near-interface Si dangling bond backed by three O, SiO2 on Si0.5Ge0.5(001) strained to Si, 3.6 Å into the amorphous SiO2 from interface 2, total charge 0, reaction: Si-H + H2O → Si-OH + H2 / r²SCAN (remark: one path at one site in one model; an end point may not be fully relaxed; not checked against measurements) / activation energy of the forward reaction 1.51 eV
a regular Si-N bond near the interface of nitrided SiO2 on Si(110), 0.2 Å into the amorphous SiO2 from interface 1, total charge 0, reaction: Si-N + H2 → Si-H + H-N / HISS (remark: one path at one site in one model; may include a change elsewhere in the stack; not checked against measurements) / activation energy of the forward reaction 1.20 eV / activation energy of the reverse reaction 2.08 eV / reaction energy ΔEr (EFS − EIS) -0.87 eV
O vacancy in the near-interface region of SiO2 on polar-face 4H-SiC, 1.2 Å into the amorphous SiO2 from interface 2, the C face, (000-1), of 4H-SiC against SiO2, total charge 0, reaction: among the atoms of Si-Si + H2, a step that breaks H-H and forms Si-H and Si-H / HISS (remark: one path at one site in one model; a more direct path may be much lower; not checked against measurements) / activation energy of the forward reaction 0.80 eV / activation energy of the reverse reaction 3.11 eV